First-principles data

Compound  Space group  Case  Theory  Remark  Result
wurtzite AlN  P63mc  Ge on Al's site, in its lowest form at each charge  r2SCAN meta-GGA  not checked against measurements  relaxation volume (charge state +1, electron reservoir at the VBM) 0.8 Å3; relaxation volume at charge +1, Fermi level at the bottom of the conduction band 7.5 Å3; change in formation energy per unit tensile biaxial strain in the (001) plane for charge state +1 with the Fermi level at the valence band maximum 98 meV/%; first derivative of the defect formation energy with respect to tensile strain, [100] uniaxial stress, q = +1, Fermi level pinned at the top of the valence band 35 meV/%
Hf,C-codoped wurtzite AlN with 8.33% of the cation sites occupied by Hf and 8.33% of the anion sites by C  -  stress-free, one quasi-random Al44Hf4C4N44 cell  r²SCAN+rVV10  -  average effective coordination number of Al 4.0; mean interatomic distance from Al to its bonded neighbors 1.904 angstrom; average effective coordination number of Hf 4.3; mean interatomic distance from Hf to its bonded neighbors 2.096 angstrom; average effective coordination number of N 3.9; mean interatomic distance from N to its bonded neighbors 1.908 angstrom
the Ru vacancy on hcp Ru(10-11)  -  in a larger cell of 144 sites, ideal cut, lowest-energy termination  r2SCAN meta-GGA  not checked against measurements; may include the magnetism of the slab's underside; uses lower magnetic states in which it wasn't relaxed  energy of formation relative to the bulk 1.18 eV
anatase TiO2 with 1 Zn for Ti and 1 O vacancy in 12 formula units  -  lowest arrangement found, stress-free, space group Cm, the ideal anatase cell's axes a ≤ b  DFT-LDA  not checked against measurements; an anion lies between two sites, so this means little; includes local shifts around the defects  mean polar displacement Δ_Ti along a 0.000 angstrom; average polar displacement of Ti along b 0.011 angstrom; mean polar off-centring of titanium along the c axis 0.017 angstrom; polarization P from ionic displacements and formal charges 4.9 μC/cm2
the gas-phase dissociative electron attachment e⁻ + TaO(NH2)2 → Ta(NH2)2⁻ + O  -  -  r²SCAN-D4//ωB97X-D3(BJ)  not checked against measurements  thermodynamic energy threshold E_thr at 0 K 8.34 eV
decomposition of adsorbed CH₃C(CH)O to adsorbed CH₃CO and adsorbed CH on the W(110) surface  -  -  rev-vdW-DF2  -  dTS(C–C) of the breaking bond 1.93 angstrom; magnitude of the imaginary frequency at the transition state in the rigid-slab approximation 357 cm⁻¹; net Bader charge on the adsorbate in the activated complex -1.63 e; change in forward activation energy on including zero-point energy -0.05 eV
amorphous indium zinc oxide with an atomic In:Zn ratio of 1:1  -  O atom (neighbours Zn at 1.98 Å (which has 4 O), Zn at 2.02 Å (4 O), Zn at 2.13 Å (4 O), In at 2.15 Å (6 O); 2.47 Å from the defect) at interstitial H (charge 0; as H on metal; nearest metals Zn at 1.7 Å, In at 2.1 Å, Zn at 2.4 Å, Zn at 2.9 Å and In at 3.0 Å)  LAK on r²SCAN geometries  a learned potential made the glass; the structure isn't a minimum in HSE06; this form is never the stable one in HSE06  integrated s spin density within the atom's PAW sphere 0.004 electrons; p spin population ρp inside the atom's PAW sphere 0.109 electrons
one Rh atom on free-standing pristine monolayer 1H-MoS2, at 6% biaxial tension  -  -  r²SCAN+rVV10  not checked against measurements  penetration barrier through the sheet from the most stable site 1.35 eV
gaseous ZrCl(OH)⁺  -  doublet, cation of: chloro(hydroxo)zirconium  ωB97X-D3(BJ)  -  R_Zr–Cl 2.267 angstrom; R_Zr–O 1.843 angstrom; ∠Cl–Zr–O 113 deg
bare Cu(111)  -  ordered monolayer of the amine C6H7N (R-NH2 → RNH2*, R = phenyl), 3.64 molecules per nm², 1 per cell  optB88-vdW on rev-vdW-DF2 geometries  not checked against measurements; noisy by about 0.05 eV  WF of the uncoated surface 5.08 eV
OH-terminated m-HfO₂(-111) (terminal OH: 2.3 nm⁻², bridging OH: 2.3 nm⁻²)  -  surface O atom (bonded to 3 Hf, and to Hf of the adsorbate; 1.1 Å below the adsorbate-free surface's top heavy atom) beside the adsorbed product of the step O-HfBr3* + H2O → O-HfBr2(OH)* + HBr (earlier: HfBr4 binds at O-H and loses Br as HBr), coverage 0.76 per nm²  PBEsol ΔSCF on r²SCAN+rVV10 geometries  its lab check passed, but had no case like this; the product may have lower forms  O 1s binding energy (referenced to the vacuum level of the adsorbate-free surface, calibrated to one measured line) 535.63 eV; EB(O 1s) − EB(substrate O 1s) 0.28 eV
decomposition of adsorbed Mo(CO)₂(NO) to adsorbed Mo(CO)(NO) and adsorbed CO on the Mo(110) surface  -  -  optB88-vdW//rev-vdW-DF2  this method puts whole depositions too far uphill  ΔE_rxn (species adsorbed separately) 0.04 eV
β-Si₃N₄  -  As_{N}, charge +1, spin 1/2, on the N site with 3 Si at a mean 1.73 Å, about C3h symmetry, nucleus: N with 3 Si at 1.77 Å, 2.79 Å from the atom with the most spin, mean of 2 alike  HSE06 hybrid DFT  this charge is never the stable one  p contribution to the site's PAW-sphere spin magnetisation 0.076 electrons
barium-doped Hf₀.₅Zr₀.₅O₂ in the polar Pca2_1 phase, Ba on 3.12% of cation sites with compensating V_O on 1.56% of O sites  -  stress-free, one quasi-random Zr16Hf15BaO63 cell, single domain, axis 1 the long one and 3 along the polarization as counted from fluorite  r²SCAN+rVV10  not checked against measurements  elastic stiffness coefficient c11 (Voigt notation) 371 GPa; elastic stiffness coefficient c22 (Voigt notation) 364 GPa; elastic stiffness coefficient c33 (Voigt notation) 366 GPa; elastic stiffness coefficient c23 (Voigt notation) 119 GPa; elastic stiffness coefficient c13 (Voigt notation) 109 GPa; elastic stiffness coefficient c12 (Voigt notation) 139 GPa
gas-phase reaction CHF₃⁻ (weakly bound complex) → CHF₂⁻ + F  -  -  ωB97M-V//ωB97X-D3(BJ)  not checked against measurements; the ion is at best metastable  ΔE of dissociation at 0 K 3.74 eV
gas-phase reaction CH3CH2OH → CH3CHOH + H  -  -  optB88-vdW//PBE0-D3(BJ)  not checked against measurements  enthalpy of reaction at 298 K 382.0 kJ mol⁻¹
amorphous indium zinc oxide with an atomic In:Zn ratio of 5:1  -  O atom (bonded to 3 In and 1 Zn; 3.88 Å from the defect) at an O vacancy holding two H (charge +2; as one H on metal and a hydroxyl; the missing O was bonded to 4 In and 1 Zn; nearest metals Zn at 2.0 Å, In at 2.3 Å, In at 2.6 Å, In at 2.7 Å and In at 2.8 Å)  r2SCAN meta-GGA  such values missed their lab check; a learned potential made the glass  ¹⁷O QCC (C_Q) -1.67 MHz; quadrupolar asymmetry 0.62
normal-density amorphous SiO₂ generated by bond switching  -  reaction Si-O + H2O → Si-OH + H-O of one molecule with one Si-O bond, lowest found in a search over such bonds  r²SCAN on r²SCAN+rVV10 geometries  barely checked against measurements; the glass is a bond-switching model; probably about 0.2 eV too low, to judge by coupled cluster on molecules; the attacked bond doesn't fully break  transition-state energy relative to the gas-phase molecule and pristine glass 0.48 eV
aqueous [MoOF3(H2O)2]  -  distorted octahedral, doublet  ωB97M-V/SMD//B3LYP-D4 with no outer waters  -  intrinsic atomic orbital (IAO) charge of the Mo atom 1.93 e; mean IAO ligand charge ⟨q(F)⟩ -0.59 e; intrinsic atomic orbital (IAO) partial charge of the oxo ligand -0.50 e; mean IAO fragment charge per aquo ligand 0.17 e; max q_IAO(H) 0.452 e; integrated spin density on Mo 0.95
amorphous TiO₂ with 4.1 OH/nm²  -  reaction O-H* + MoCl5 → O-MoCl4* + HCl at a full inhibitor layer of acetic acid (bound by AcOH + OH* → C2H3O2* + H2O; 4.1 per nm²), less one molecule per cell,, 1.46 nm² cell  r²SCAN+rVV10  not checked against measurements; one patch of a glass that a learned potential made  ΔEr for non-interacting reactants going to non-interacting products -0.97 eV
gaseous bis(acetylacetonato)platinum (Pt(acac)2)  -  C atom (bonded to 3 H and C; one of 4 alike), isolated molecule  RPBE ΔSCF on r²SCAN+rVV10 geometries  its lab check passed, but lacked some of these elements  C 1s BE (vs. E_vac, one-point calibration to experiment) 290.51 eV; XPS chemical shift of C 1s vs. C bonded to 4 H in CH₄(g) -0.33 eV
amorphous gallium zinc oxide with an atomic Ga:Zn ratio of 1:2  -  O atom (bonded to 1 Ga and 2 Zn; 2.59 Å from the defect) at an O vacancy (charge +2; the missing O was bonded to 1 Ga and 2 Zn; nearest metals Zn at 2.1 Å, Ga at 2.5 Å, Zn at 2.5 Å, Ga at 2.6 Å and Ga at 3.7 Å)  LAK on r²SCAN geometries  such values missed their lab check; a learned potential made the glass  ¹⁷O QCC (C_Q) 4.11 MHz
zinc-blende-type Al₀.₈₃Sc₀.₁₇N alloyed with In at a cation fraction of 12.5%  -  stress-free, one quasi-random Al34Sc8In6N48 cell  HSE06 on r²SCAN+rVV10 geometries  not checked against measurements  energy difference from the wurtzite phase, E − E_wurtzite 68.7 meV per formula unit
gaseous Mg(NH2)2⁺  -  doublet, cation of: diamidomagnesium  ωB97X-D3(BJ)  -  shortest Mg–N bond length (central atom to ligand) 1.844 angstrom; maximum Mg–N distance (central atom to ligand) 2.094 angstrom; N–Mg–N interatomic angle 180 deg
Sc/Nb co-doped orthorhombic Pbcn Hf₀.₅Zr₀.₅O₂ with 12.5% Sc and 12.5% Nb on the cation sites  -  stress-free, one quasi-random Hf12Zr12Sc4Nb4O64 cell  r²SCAN+rVV10  -  average effective coordination number of Nb 5.5; mean interatomic distance from Nb to its bonded neighbors 1.978 angstrom; average effective coordination number of O 2.8; mean interatomic distance from O to its bonded neighbors 2.070 angstrom
Si₀.₅Ge₀.₅(100)-(2×1) with the dangling bond of every dimer atom saturated by one H  -  C atom (in C2H5; bonded to 2 H and C, and to Si of the surface) of reacted ZnEt2 (split into C2H5Zn (on Ge) and C2H5 (on Si)), coverage 0.82 per nm²  PBEsol ΔSCF on r²SCAN+rVV10 geometries  its lab check passed, but had no case like this; one random arrangement of the alloy; other products may be lower  C 1s binding energy (referenced to the vacuum level of the adsorbate-free surface, calibrated to one measured line) 289.01 eV
Cl on O's site in amorphous In-Ga-Zn oxide (In:Ga:Zn = 2:3:1)  -  at an O site originally bonded to Ga at 1.84 Å, Ga at 1.85 Å, In at 2.16 Å, Fermi level at the conduction band minimum, against ½Cl2 and ½O2  HSE06 (relaxed in HSE06)  a learned potential made the glass; not checked against measurements; one site in one model; the ion has left its site, so it's more like an interstitial near a neutral vacancy  charged-state formation energy (q = -1) 2.94 eV
hexagonal Pd₂Si  P-62m  freestanding 0.56 nm (10-10) film, 7 atomic layers, both faces Pd-terminated and cut 0.34 Å above the next Si layer  r2SCAN meta-GGA  -  DOS at EF 0.270 states/(eV atom)
reaction Al(Me-amd)Cl2* → AlCl2* + Me-amd* on Al-terminated θ-CuAl2(001)  -  Me-amd: N,N'-dimethylacetamidinate  harmonic transition-state theory on rev-vdW-DF2  this method missed its lab check on barriers  200 °C forward rate constant, log10(k/s⁻¹) 8.3; 300 °C forward rate constant, log10(k/s⁻¹) 9.3; 400 °C forward rate constant, log10(k/s⁻¹) 10.1; base-10 logarithm of the per-site reverse rate constant in s⁻¹ at 300 °C and unit coverages 9.3; log10 of the reaction probability per incident gas molecule at 300 °C 0.0
a single Rh adatom on bare TiC(100)  -  -  transition-state theory on rev-vdW-DF2 with r²SCAN+rVV10's prefactor  the same calculation in r2SCAN+rVV10 missed its lab check on barriers  adatom hop rate per path along the easy diffusion direction at 25 °C 1.1e+09 s⁻¹; adatom hop rate per path along the easy diffusion direction at 100 °C 5.6e+09 s⁻¹; adatom hop rate per path along the easy diffusion direction at 250 °C 3.7e+10 s⁻¹; adatom hop rate per path along the easy diffusion direction at 400 °C 1.1e+11 s⁻¹
LaRh3  P63/mmc  r2SCAN structure  HSE06 hybrid DFT  -  average carrier speed at the Fermi level 4.89 ×10⁵ m/s
rhombohedral LiNbO₃  R3c  LiNbO3-type structure, in uniaxial strain normal to (10-10), lateral lattice held  DFT (PBEsol)  -  true stress at 1.2% elongation 2.25 GPa; true stress at 3% elongation 5.20 GPa; true stress at 6% elongation 8.78 GPa; true stress at 7.5% elongation 9.61 GPa; true stress at 8.1% elongation 9.61 GPa; true stress at 9% elongation 9.53 GPa